Task: estimate the DFT (r2SCAN) result for the (110) facet of CaF2-type NiSi₂ (9.6 Å thick).
Answer: surface formation energy 1.28 J m⁻²